Computed values

## cubic AlCu$_2$Ti (space group Fm$\bar{3}$m, no. 225), chromium substituting for copper, 1 in 16
HSE results
DOS near E$_F$ (about ±0.4 eV): 0.298 states/eV per atom

## tetragonal Zn$_2$AlBa$_{12}$ (space group I4/m, no. 87)
optB88-vdW results
DOS near E$_F$ (about ±0.4 eV): 1.018 states/eV per atom